First-principles data

compound & space group & system & method & remark & result & experiment \\
\hline
trigonal ordered Ge$_{0.75}$Si$_{0.25}$ & P3m1 & - & LDA & - & calculated energy of the lowest unoccupied state relative to the highest occupied state 0.026 eV & - \\
TiO2 & Pnma & (010) surface, 3.8 Å film & RPBE & doubtful: it includes the strain energy of another functional's geometry & surface energy per unit area 0.20 J/m2 & TiO2 (rutile, P42/mnm): mean surface energy 2.2 J/m² (anhydrous surface) \\
PdSe2 & Pa-3 & Au substituting for Pd, 1 in 8 & PW91 & - & density of electronic states g(E) within roughly 0.4 eV on either side of the Fermi level 0.563 states/eV per atom & - \\
trirutile MgBi$_2$O$_6$ & - & - & r2SCAN & - & K$_0$ 141 GPa & - \\